Relaxed structures from a DFT study of Tl on Si's site at the 90° Shockley partial in Si (Fd-3m)

They can include metastable forms and reference structures, such as a clean host or a free molecule. Learned potentials proposed many of the starting structures, and made any amorphous part.

The defect in the dipole's cell (Si575Tl, charge +1), relaxed in r2SCAN:
576
Lattice="18.8602 -18.9094 0.0129 21.0645 18.9094 -0.0214 0 0 15.3992" pbc="T T T"
Si 19.641 -16.15 0.019
Si 21.83 -15.351 0.02
Si 15.069 -12.998 0.014
Si 21.734 -12.996 0.013
Si 17.292 -12.204 0.016
Si 23.918 -12.171 0.011
Si 10.55 -9.869 0.017
Si 17.259 -9.837 0.012
Si 23.884 -9.833 0.007
Si 19.485 -9.053 0.011
Si 19.514 -6.692 0.011
Si 28.299 -5.987 0.019
Si 8.26 -5.885 0.009
Si 15.067 -5.896 0.005
Si 21.742 -5.903 0.007
Si 28.298 -3.657 0.021
Si 15.164 -3.529 0.004
Si 21.847 -3.544 0.008
Si 3.681 -2.758 0.02
Si 17.437 -2.755 0.004
Si 24.082 -2.756 -0.002
Si 17.737 -0.405 0.012
Si 1.09 0.398 0.031
Si 19.976 0.398 -0.004
Si 20.26 2.748 0.006
Si 34.009 2.706 0.012
Si 7.342 2.792 0.001
Si 13.746 2.897 0.015
Si 29.34 3.407 0.034
Si 22.511 3.542 0.007
Si 36.226 3.544 -0.001
Si 15.954 3.608 0.006
Si 29.368 5.816 0.02
Si 16.017 5.944 0.007
Si 22.618 5.901 0.004
Si 31.613 6.636 0.001
Si 18.227 6.713 0.002
Si 24.863 6.674 0.007
Si 24.894 9.043 0.003
Si 11.642 9.071 -0.012
Si 18.248 9.06 0.004
Si 13.849 9.831 0.021
Si 20.456 9.85 -0.002
Si 27.128 9.826 0.013
Si 13.822 12.169 0.048
Si 20.422 12.206 -0.004
Si 27.104 12.203 0.001
Si 16.016 12.96 -0.012
Si 22.633 12.994 -0.005
Si 22.536 15.353 -0.006
Si 18.101 16.137 -0.009
Si 30.488 -3.005 0.095
Si 3.354 -0.398 0.082
Si 7.632 0.428 0.072
Si 13.348 0.615 0.262
Tl 31.051 -0.502 0.573
Si 11.134 0.619 1.254
Si 11.718 -3.425 1.806
Si 33.468 -0.539 1.802
Si 10.578 2.87 1.76
Si 16.324 -16.141 1.942
Si 18.527 -15.343 1.944
Si 18.423 -12.987 1.939
Si 25.025 -12.957 1.922
Si 13.899 -12.256 1.939
Si 20.63 -12.199 1.937
Si 13.892 -9.863 1.93
Si 20.593 -9.843 1.933
Si 27.187 -9.814 1.906
Si 16.131 -9.062 1.939
Si 29.409 -9.088 1.927
Si 9.431 -9.045 1.942
Si 22.801 -9.046 1.934
Si 29.402 -6.761 1.932
Si 16.163 -6.686 1.94
Si 22.824 -6.695 1.933
Si 9.435 -6.639 1.929
Si 18.409 -5.908 1.937
Si 25.039 -5.917 1.926
Si 11.685 -5.825 1.869
Si 25.12 -3.563 1.932
Si 4.834 -3.536 1.949
Si 18.512 -3.543 1.939
Si 20.763 -2.753 1.929
Si 33.752 -2.846 1.943
Si 14.053 -2.7 1.908
Si 21.044 -0.401 1.913
Si 27.617 -0.443 1.906
Si 23.318 0.385 1.865
Si 37.714 0.409 1.915
Si 23.621 2.735 1.919
Si 4.079 2.762 1.934
Si 16.967 2.757 1.935
Si 32.747 3.376 1.942
Si 19.193 3.547 1.932
Si 25.916 3.483 1.916
Si 6.231 3.609 1.905
Si 12.713 3.731 1.919
Si 32.723 5.797 1.926
Si 19.298 5.903 1.927
Si 25.99 5.861 1.921
Si 12.735 6.041 1.928
Si 14.95 6.741 1.932
Si 21.522 6.697 1.927
Si 8.346 6.77 1.863
Si 28.267 9.025 1.935
Si 14.954 9.071 1.941
Si 21.556 9.057 1.925
Si 23.781 9.844 1.924
Si 17.153 9.853 1.926
Si 17.114 12.198 1.924
Si 23.756 12.21 1.923
Si 19.31 12.99 1.922
Si 25.98 13.007 1.925
Si 19.208 15.341 1.916
Si 21.397 16.144 1.916
Si 21.086 18.503 1.924
Si 31.599 -5.982 2.008
Si 27.337 -2.804 1.962
Si 7.058 -2.707 1.956
Si 14.527 -0.371 2.008
Si 4.484 0.415 2.001
Si 16.744 0.402 1.959
Si 30.398 2.653 2.04
Si 28.251 6.624 1.955
Si 31.549 -3.635 2.059
Si 6.795 -0.34 2.107
Si 29.723 0.401 2.562
Si 11.234 -0.341 3.461
Si 9.47 3.684 3.696
Si 26.089 -9.068 3.839
Si 12.775 -9.033 3.847
Si 26.088 -6.739 3.85
Si 12.79 -6.632 3.824
Si 10.657 -2.648 3.753
Si 24.278 -0.413 3.831
Si 36.632 -0.41 3.821
Si 1.106 0.406 3.847
Si 26.498 0.354 3.796
Si 34.358 0.378 3.76
Si 34.007 2.726 3.85
Si 13.686 2.785 3.825
Si 22.521 3.539 3.842
Si 36.227 3.547 3.843
Si 22.628 5.903 3.845
Si 9.451 6.009 3.765
Si 18.209 6.691 3.85
Si 24.875 6.681 3.841
Si 18.237 9.042 3.847
Si 24.91 9.057 3.843
Si 20.446 9.838 3.85
Si 20.414 12.195 3.846
Si 27.147 12.25 3.844
Si 22.622 12.984 3.845
Si 22.519 15.341 3.841
Si 18.108 16.144 3.841
Si 19.649 -16.144 3.869
Si 21.836 -15.342 3.87
Si 15.072 -13 3.861
Si 21.734 -12.991 3.862
Si 17.294 -12.207 3.863
Si 23.928 -12.194 3.857
Si 10.547 -9.871 3.863
Si 17.262 -9.844 3.86
Si 23.888 -9.85 3.855
Si 19.486 -9.059 3.858
Si 19.514 -6.7 3.857
Si 28.306 -6.037 3.855
Si 15.05 -5.87 3.863
Si 21.736 -5.908 3.857
Si 8.322 -5.806 3.862
Si 28.318 -3.726 3.871
Si 21.833 -3.554 3.853
Si 34.81 -3.615 3.881
Si 15.123 -3.492 3.869
Si 8.31 -3.39 3.854
Si 3.657 -2.766 3.863
Si 24.057 -2.766 3.853
Si 17.415 -2.743 3.865
Si 3.338 -0.405 3.869
Si 17.718 -0.393 3.919
Si 13.43 0.427 3.9
Si 19.988 0.397 3.869
Si 20.27 2.748 3.853
Si 26.98 2.687 3.88
Si 7.297 2.893 3.856
Si 15.902 3.555 3.855
Si 29.355 5.83 3.914
Si 15.994 5.908 3.856
Si 31.609 6.633 3.857
Si 11.644 6.773 3.85
Si 11.638 9.094 3.857
Si 13.854 9.821 3.87
Si 27.149 9.857 3.851
Si 13.839 12.149 3.897
Si 16.024 12.955 3.865
Si 30.448 -2.847 4.017
Si 29.314 3.422 3.984
Si 7.707 0.603 4.121
Si 29.859 -0.624 4.669
Si 9.91 0.608 5.123
Si 27.635 -0.626 5.576
Si 10.449 2.852 5.628
Si 11.707 -3.434 5.738
Si 33.433 -0.432 5.733
Si 37.742 0.403 5.733
Si 8.357 6.749 5.714
Si 16.311 -16.151 5.793
Si 18.517 -15.353 5.795
Si 18.415 -12.995 5.791
Si 25.024 -12.944 5.796
Si 13.942 -12.203 5.785
Si 20.624 -12.207 5.789
Si 20.584 -9.852 5.786
Si 13.913 -9.828 5.772
Si 27.193 -9.827 5.759
Si 22.792 -9.063 5.78
Si 29.399 -9.065 5.792
Si 9.428 -9.048 5.789
Si 16.148 -9.046 5.782
Si 16.175 -6.679 5.778
Si 22.807 -6.718 5.782
Si 29.396 -6.742 5.799
Si 9.432 -6.647 5.785
Si 25.017 -5.951 5.776
Si 31.6 -5.997 5.831
Si 18.418 -5.905 5.781
Si 11.678 -5.832 5.763
Si 4.819 -3.552 5.779
Si 25.066 -3.618 5.782
Si 18.522 -3.546 5.78
Si 27.272 -2.912 5.779
Si 20.769 -2.752 5.78
Si 33.707 -2.796 5.786
Si 7.029 -2.709 5.769
Si 14.014 -2.695 5.817
Si 21.048 -0.402 5.789
Si 4.325 0.408 5.819
Si 16.586 0.408 5.844
Si 23.281 0.404 5.773
Si 4.082 2.773 5.782
Si 16.954 2.75 5.782
Si 23.591 2.752 5.78
Si 19.188 3.54 5.774
Si 25.865 3.525 5.78
Si 32.863 3.518 5.797
Si 6.239 3.63 5.8
Si 12.661 3.585 5.753
Si 12.705 5.93 5.76
Si 19.295 5.899 5.774
Si 25.968 5.892 5.777
Si 32.784 5.888 5.78
Si 14.917 6.698 5.779
Si 21.523 6.687 5.771
Si 28.223 6.666 5.808
Si 14.938 9.039 5.791
Si 21.556 9.048 5.771
Si 28.256 9.052 5.784
Si 17.147 9.815 5.776
Si 23.781 9.832 5.77
Si 17.125 12.156 5.774
Si 23.752 12.197 5.766
Si 19.31 12.985 5.772
Si 25.972 12.993 5.767
Si 19.216 15.341 5.766
Si 21.407 16.144 5.768
Si 21.132 18.51 5.758
Si 31.576 -3.67 5.88
Si 6.531 -0.374 5.88
Si 14.264 -0.333 5.946
Si 30.637 2.687 5.891
Si 31.258 0.385 6.212
Si 9.814 -0.373 7.308
Si 10.408 -2.681 7.596
Si 24.412 -0.409 7.647
Si 26.716 0.339 7.555
Si 34.526 0.368 7.621
Si 9.466 3.675 7.586
Si 9.442 5.998 7.64
Si 19.65 -16.148 7.72
Si 21.837 -15.346 7.72
Si 15.073 -12.994 7.715
Si 21.741 -12.989 7.713
Si 17.294 -12.201 7.717
Si 23.925 -12.161 7.712
Si 10.547 -9.862 7.717
Si 17.26 -9.836 7.712
Si 23.897 -9.819 7.707
Si 12.783 -9.051 7.698
Si 19.485 -9.052 7.711
Si 26.105 -9.039 7.685
Si 12.811 -6.665 7.675
Si 19.512 -6.691 7.711
Si 26.124 -6.699 7.699
Si 8.259 -5.883 7.709
Si 15.065 -5.895 7.705
Si 21.739 -5.903 7.707
Si 28.337 -5.934 7.72
Si 28.381 -3.589 7.73
Si 34.812 -3.634 7.686
Si 8.184 -3.51 7.698
Si 15.162 -3.528 7.704
Si 21.838 -3.544 7.709
Si 3.683 -2.76 7.72
Si 17.434 -2.755 7.705
Si 24.069 -2.755 7.702
Si 17.733 -0.405 7.713
Si 36.739 -0.411 7.67
Si 1.113 0.401 7.734
Si 19.97 0.4 7.697
Si 20.255 2.749 7.705
Si 27.012 2.696 7.667
Si 34.021 2.705 7.72
Si 7.342 2.79 7.7
Si 13.746 2.895 7.714
Si 29.324 3.437 7.74
Si 22.504 3.544 7.705
Si 15.954 3.606 7.704
Si 36.231 3.55 7.707
Si 29.357 5.834 7.718
Si 16.018 5.942 7.704
Si 22.615 5.902 7.703
Si 31.606 6.647 7.701
Si 11.647 6.739 7.68
Si 18.228 6.71 7.702
Si 24.859 6.677 7.705
Si 24.891 9.045 7.701
Si 11.644 9.062 7.687
Si 18.251 9.055 7.703
Si 13.85 9.824 7.716
Si 20.458 9.846 7.697
Si 27.125 9.832 7.709
Si 13.828 12.158 7.744
Si 20.426 12.202 7.695
Si 27.102 12.207 7.698
Si 16.023 12.94 7.687
Si 22.635 12.991 7.694
Si 22.538 15.349 7.693
Si 18.109 16.133 7.689
Si 30.596 -2.848 7.841
Si 3.368 -0.399 7.783
Si 7.63 0.427 7.771
Si 13.349 0.613 7.961
Si 31.155 -0.61 8.373
Si 11.135 0.617 8.953
Si 33.356 -0.608 9.383
Si 11.717 -3.423 9.506
Si 10.579 2.868 9.459
Si 16.333 -16.145 9.641
Si 18.533 -15.343 9.644
Si 18.425 -12.986 9.638
Si 25.025 -12.96 9.622
Si 13.896 -12.254 9.637
Si 20.632 -12.197 9.636
Si 13.891 -9.861 9.629
Si 20.595 -9.841 9.632
Si 27.185 -9.822 9.605
Si 16.13 -9.062 9.638
Si 29.403 -9.099 9.622
Si 9.429 -9.038 9.642
Si 22.803 -9.043 9.633
Si 29.398 -6.78 9.627
Si 16.162 -6.685 9.64
Si 22.827 -6.693 9.63
Si 9.434 -6.635 9.63
Si 18.407 -5.907 9.637
Si 25.042 -5.912 9.622
Si 11.685 -5.822 9.569
Si 25.127 -3.56 9.624
Si 4.834 -3.537 9.649
Si 18.508 -3.543 9.64
Si 33.752 -2.901 9.629
Si 20.756 -2.751 9.63
Si 27.342 -2.789 9.649
Si 14.053 -2.699 9.609
Si 21.033 -0.399 9.619
Si 27.578 -0.432 9.571
Si 23.3 0.392 9.575
Si 37.742 0.407 9.606
Si 23.613 2.741 9.619
Si 4.081 2.76 9.634
Si 16.966 2.758 9.636
Si 32.732 3.384 9.63
Si 19.192 3.547 9.634
Si 25.905 3.492 9.616
Si 6.231 3.607 9.604
Si 12.713 3.729 9.619
Si 32.72 5.801 9.62
Si 19.297 5.902 9.629
Si 25.984 5.87 9.621
Si 12.736 6.037 9.627
Si 28.242 6.643 9.65
Si 14.952 6.736 9.63
Si 21.522 6.696 9.629
Si 8.343 6.765 9.561
Si 28.263 9.038 9.632
Si 14.957 9.064 9.636
Si 21.556 9.056 9.627
Si 17.156 9.847 9.627
Si 23.781 9.843 9.626
Si 17.12 12.19 9.625
Si 23.757 12.208 9.624
Si 19.314 12.986 9.62
Si 25.98 13.005 9.626
Si 19.213 15.336 9.615
Si 21.4 16.14 9.615
Si 21.104 18.501 9.62
Si 31.593 -6.019 9.705
Si 7.058 -2.708 9.657
Si 14.528 -0.37 9.71
Si 4.488 0.413 9.704
Si 16.745 0.403 9.663
Si 30.376 2.649 9.718
Si 31.578 -3.696 9.764
Si 6.797 -0.342 9.809
Si 29.77 0.343 9.965
Si 11.234 -0.34 11.161
Si 34.322 0.348 11.361
Si 9.47 3.682 11.395
Si 26.086 -9.072 11.535
Si 12.775 -9.03 11.546
Si 26.086 -6.744 11.545
Si 12.79 -6.63 11.524
Si 28.301 -6.043 11.545
Si 21.837 -3.55 11.549
Si 24.061 -2.76 11.543
Si 10.657 -2.648 11.454
Si 24.293 -0.405 11.527
Si 36.611 -0.415 11.471
Si 1.107 0.404 11.549
Si 26.515 0.364 11.484
Si 33.999 2.707 11.522
Si 13.686 2.786 11.527
Si 22.523 3.54 11.548
Si 36.22 3.537 11.532
Si 22.629 5.904 11.549
Si 9.451 6.006 11.463
Si 24.875 6.682 11.545
Si 11.643 6.771 11.549
Si 24.91 9.058 11.546
Si 20.413 12.194 11.548
Si 27.147 12.25 11.547
Si 22.622 12.983 11.546
Si 22.519 15.34 11.541
Si 18.109 16.142 11.537
Si 19.652 -16.146 11.568
Si 21.837 -15.343 11.569
Si 15.068 -13.007 11.556
Si 21.734 -12.992 11.562
Si 17.291 -12.211 11.56
Si 23.926 -12.196 11.556
Si 10.547 -9.868 11.561
Si 23.887 -9.852 11.553
Si 17.261 -9.846 11.558
Si 19.485 -9.06 11.556
Si 19.515 -6.7 11.555
Si 15.051 -5.869 11.563
Si 21.738 -5.905 11.553
Si 8.322 -5.805 11.564
Si 28.321 -3.735 11.551
Si 34.812 -3.613 11.583
Si 15.123 -3.491 11.57
Si 8.31 -3.39 11.555
Si 3.657 -2.768 11.565
Si 17.415 -2.741 11.567
Si 3.339 -0.408 11.573
Si 17.719 -0.391 11.625
Si 13.429 0.428 11.601
Si 19.99 0.397 11.579
Si 20.271 2.749 11.556
Si 26.981 2.699 11.572
Si 7.297 2.891 11.556
Si 29.307 3.456 11.646
Si 15.902 3.556 11.557
Si 29.349 5.844 11.599
Si 15.994 5.909 11.557
Si 31.608 6.637 11.552
Si 18.209 6.691 11.552
Si 18.237 9.042 11.55
Si 11.638 9.091 11.553
Si 13.859 9.806 11.568
Si 20.446 9.838 11.551
Si 27.15 9.858 11.555
Si 13.845 12.128 11.59
Si 16.022 12.954 11.559
Si 30.461 -2.881 11.686
Si 7.707 0.602 11.823
Si 29.9 -0.625 12.134
Si 9.909 0.608 12.824
Si 27.714 -0.621 13.223
Si 10.448 2.853 13.328
Si 11.708 -3.434 13.439
Si 33.46 -0.415 13.37
Si 37.705 0.396 13.408
Si 8.357 6.746 13.411
Si 21.109 18.507 13.449
Si 16.304 -16.155 13.483
Si 18.512 -15.358 13.49
Si 18.411 -12.998 13.489
Si 25.022 -12.945 13.494
Si 13.944 -12.204 13.481
Si 20.621 -12.21 13.488
Si 20.582 -9.854 13.484
Si 13.914 -9.828 13.469
Si 27.19 -9.83 13.456
Si 9.429 -9.051 13.489
Si 22.79 -9.063 13.477
Si 29.399 -9.068 13.488
Si 16.149 -9.047 13.481
Si 16.177 -6.679 13.477
Si 22.807 -6.717 13.478
Si 29.39 -6.742 13.493
Si 9.433 -6.648 13.486
Si 31.605 -6.02 13.519
Si 18.421 -5.905 13.48
Si 25.017 -5.949 13.47
Si 11.679 -5.833 13.463
Si 4.819 -3.553 13.481
Si 25.073 -3.611 13.468
Si 18.527 -3.546 13.479
Si 27.28 -2.903 13.452
Si 20.777 -2.751 13.479
Si 33.686 -2.786 13.476
Si 7.028 -2.71 13.471
Si 14.014 -2.695 13.518
Si 21.066 -0.402 13.494
Si 4.323 0.407 13.522
Si 16.585 0.409 13.547
Si 23.309 0.4 13.479
Si 30.623 2.725 13.53
Si 4.081 2.772 13.483
Si 16.954 2.752 13.484
Si 23.601 2.75 13.482
Si 19.189 3.54 13.477
Si 25.876 3.523 13.482
Si 32.866 3.512 13.478
Si 6.238 3.629 13.499
Si 12.66 3.587 13.454
Si 12.704 5.934 13.461
Si 19.296 5.9 13.476
Si 25.974 5.89 13.48
Si 32.787 5.886 13.472
Si 14.917 6.699 13.483
Si 21.524 6.688 13.474
Si 28.23 6.659 13.509
Si 14.938 9.04 13.495
Si 21.556 9.049 13.473
Si 28.258 9.046 13.487
Si 17.145 9.822 13.476
Si 23.781 9.832 13.472
Si 17.117 12.165 13.475
Si 23.751 12.198 13.468
Si 19.306 12.988 13.471
Si 25.973 12.992 13.47
Si 19.211 15.345 13.467
Si 21.405 16.145 13.468
Si 31.56 -3.696 13.562
Si 6.53 -0.375 13.583
Si 14.263 -0.332 13.647
Si 31.294 0.45 13.601
Si 9.815 -0.372 15.009
Si 26.799 0.323 15.247
Si 10.408 -2.681 15.296
Si 24.465 -0.416 15.346
Si 34.501 0.37 15.319
Si 9.466 3.678 15.286
Si 9.442 6.002 15.34
Si 12.784 -9.054 15.397
Si 26.091 -9.062 15.383
Si 12.812 -6.667 15.374
Si 26.092 -6.73 15.397
Si 34.788 -3.61 15.386
Si 8.185 -3.511 15.398
Si 36.72 -0.411 15.365
Si 27.028 2.685 15.368
Si 11.646 6.744 15.381
